PBEsol on r²SCAN geometries gives Mn substituting for Ta (Mn<sub>Ta</sub>) in Ta<sub>4</sub>N<sub>5</sub> (space group I4/m, No. 87) (chemical potentials bounded by the elemental phases or spontaneous vacancy formation, competing compounds not considered) (remark: not checked against measurements) a solution energy of Mn under Ta-rich conditions, relative to bulk Mn of 2.57 eV and a solution energy of Mn under N-rich conditions, relative to bulk Mn of -0.27 eV.
optB86b-vdW on r²SCAN geometries predicts that a Sn interstitial (Sn<sub>i</sub>) in Ta<sub>5</sub>N<sub>6</sub> (space group P6<sub>3</sub>/mcm, No. 193) (remark: not checked against measurements; it pushes an atom of Ta off its site) has a solution energy of Sn relative to bulk Sn of 5.78 eV.
rev-vdW-DF2 on r²SCAN+rVV10 geometries gives one triplet O2 molecule in a-SiOₓ (x = 1.5, Si<sub>44</sub>O<sub>66</sub> model) (lowest-energy interstitial site of one cell, centre 2.82 Å from the nearest pristine host atom, shortest nonbonded contact O···O 2.83 Å) (remark: not checked against measurements; the glass is a bond-switching model; the search can miss sites where the gas takes an electron or reacts) an E(host + dissolved gas) − E(host) − E(free gas) of -0.27 eV.
PBE0-D3(BJ) on r²SCAN+rVV10 geometries predicts that one Kr atom in amorphous MgSiO3 (at one cell's lowest site, centred 2.33 Å from the nearest atom of the undisturbed glass, closest contact Kr to O 2.74 Å) (remark: not checked against measurements; a learned potential made the glass; bonds of the glass change) has an E(host + dissolved gas) − E(host) − E(free gas) of 0.68 eV.